Computed values

monoclinic Al2 As3 In3 P2 in Cm, neutral As vacancy (VAs) (site 2 of 3), 30-atom cell by r2SCAN -> mean radial shift ⟨Δr⟩ of the defect's first neighbours (negative if inward) -0.166 Å, greatest distance moved by any host atom 0.690 Å
triclinic As1 In4 O10 P1 in P1, neutral In vacancy (VIn) (site 4 of 4), 32-atom cell by PBE -> mean radial shift ⟨Δr⟩ of the defect's first neighbours (negative if inward) 0.103 Å, greatest distance moved by any host atom 1.123 Å
triclinic As2 In6 P3 Sb1 in P1, neutral P-on-As antisite (PAs) (site 2 of 2), 24-atom cell by PBEsol -> mean radial shift ⟨Δr⟩ of the defect's first neighbours (negative if inward) -0.056 Å, greatest distance moved by any host atom 0.072 Å
monoclinic Ge5 Si5 Ta2 W3 in Cm, neutral Si vacancy (VSi) (next to 3 Ge, 2 Si, 1 Ta and 4 W), 45-atom cell by PBEsol -> mean radial shift ⟨Δr⟩ of the defect's first neighbours (negative if inward) -0.019 Å, greatest distance moved by any host atom 0.166 Å
trigonal Al2 Ga3 N6 Sc1 in P3m1, neutral N vacancy (VN) (site 6 of 6), 36-atom cell by LDA -> mean radial shift ⟨Δr⟩ of the defect's first neighbours (negative if inward) -0.015 Å, greatest distance moved by any host atom 0.180 Å
monoclinic Hf1 S2 Se2 Ti1 in Pm, neutral S vacancy (VS) (next to 2 Hf and 1 Ti), 24-atom cell by r²SCAN+D3(BJ) -> mean radial shift ⟨Δr⟩ of the defect's first neighbours (negative if inward) 0.344 Å, greatest distance moved by any host atom 0.366 Å
monoclinic Al2 Ga1 In2 N8 Y3 in Cm, neutral N vacancy (VN) (next to 2 Al, 1 Ga and 3 Y), 32-atom cell by PBEsol -> mean radial shift ⟨Δr⟩ of the defect's first neighbours (negative if inward) 0.030 Å, greatest distance moved by any host atom 0.353 Å
rhombohedral Al2 Cu1 Ir1 Sc4 in R-3m, neutral Al vacancy (VAl), under +0.5% of biaxial strain in the (0001) plane ({111} on the underlying cubic axes), 32-atom cell by PBE -> mean radial shift ⟨Δr⟩ of the defect's first neighbours (negative if inward) -0.110 Å, greatest distance moved by any host atom 0.244 Å
monoclinic Al3 As1 P1 Sb1 in Cm, neutral Sb vacancy (VSb), 36-atom cell by PBEsol -> mean radial shift ⟨Δr⟩ of the defect's first neighbours (negative if inward) -0.217 Å, greatest distance moved by any host atom 0.616 Å
tetragonal ordered Sn0.2Si0.8C in I-4m2, neutral Si-on-C antisite (SiC) (site 2 of 3), 50-atom cell by PBEsol -> mean radial shift ⟨Δr⟩ of the defect's first neighbours (negative if inward) 0.268 Å, greatest distance moved by any host atom 0.268 Å
L12 TaCo3 in Pm-3m, neutral Co vacancy, 32-atom cell by PBEsol -> mean radial shift ⟨Δr⟩ of the defect's first neighbours (negative if inward) -0.014 Å, greatest distance moved by any host atom 0.079 Å
CoCuAl2 in P4/mmm, neutral Cu-on-Co antisite, 32-atom cell by PBEsol -> mean radial shift ⟨Δr⟩ of the defect's first neighbours (negative if inward) 0.036 Å, greatest distance moved by any host atom 0.036 Å
monoclinic Ni1 Pd2 Pt1 Si4 in Pm, neutral Pt vacancy (VPt) (site 1 of 2), 32-atom cell by PBEsol -> mean radial shift ⟨Δr⟩ of the defect's first neighbours (negative if inward) -0.111 Å, greatest distance moved by any host atom 0.277 Å
trigonal ordered SnS1.5Te0.5 in P3m1, neutral S vacancy (VS) (site 3 of 3), 24-atom cell by PBE+D3(BJ) -> mean radial shift ⟨Δr⟩ of the defect's first neighbours (negative if inward) 0.014 Å, greatest distance moved by any host atom 0.696 Å
Al5P3As2 in Cm, neutral Al vacancy (site 2 of 5), 30-atom cell by PBEsol -> mean radial shift ⟨Δr⟩ of the defect's first neighbours (negative if inward) -0.265 Å, greatest distance moved by any host atom 0.311 Å
monoclinic Hf1 S2 Te2 Zr1 in Pm, neutral Hf vacancy (VHf) (site 2 of 2), 24-atom cell by PBE+D3(BJ) -> mean radial shift ⟨Δr⟩ of the defect's first neighbours (negative if inward) -0.061 Å, greatest distance moved by any host atom 0.399 Å
rhombohedral In3 O6 Sc1 in R3, neutral In vacancy (VIn) (site 1 of 3), 30-atom cell by PBE -> mean radial shift ⟨Δr⟩ of the defect's first neighbours (negative if inward) 0.249 Å, greatest distance moved by any host atom 0.319 Å
orthorhombic Hf1 N4 Ti1 Zr2 in Pmm2, neutral Zr vacancy (VZr) (site 2 of 2), 32-atom cell by r2SCAN -> mean radial shift ⟨Δr⟩ of the defect's first neighbours (negative if inward) 0.031 Å, greatest distance moved by any host atom 0.098 Å
Cd2SnO4 in Pbam, neutral O vacancy (4-fold site), 28-atom cell by PBEsol -> mean radial shift ⟨Δr⟩ of the defect's first neighbours (negative if inward) -0.034 Å, greatest distance moved by any host atom 0.135 Å
R8 Si, neutral vacancy (VSi) (site 2 of 2), 32-atom cell by PBE -> mean radial shift ⟨Δr⟩ of the defect's first neighbours (negative if inward) 0.114 Å, greatest distance moved by any host atom 0.706 Å
trigonal Mo1 S2 Te2 W1 in P3m1, neutral Te vacancy (VTe) (next to 3 Mo), 24-atom cell by rev-vdW-DF2 -> mean radial shift ⟨Δr⟩ of the defect's first neighbours (negative if inward) -0.052 Å, greatest distance moved by any host atom 0.074 Å
monoclinic ordered Hf0.5Ti0.5O2 in C2/m, neutral O vacancy (VO) (site 2 of 4), 36-atom cell by PBEsol -> mean radial shift ⟨Δr⟩ of the defect's first neighbours (negative if inward) 0.013 Å, greatest distance moved by any host atom 0.120 Å
K2NiF4 in I4/mmm, neutral Ni vacancy, 28-atom cell by PBE -> mean radial shift ⟨Δr⟩ of the defect's first neighbours (negative if inward) 0.276 Å, greatest distance moved by any host atom 0.391 Å
orthorhombic Cd1 O6 Sr5 in Pmmm, neutral Sr vacancy (VSr) (site 1 of 3), 24-atom cell by PBEsol -> mean radial shift ⟨Δr⟩ of the defect's first neighbours (negative if inward) 0.154 Å, greatest distance moved by any host atom 0.234 Å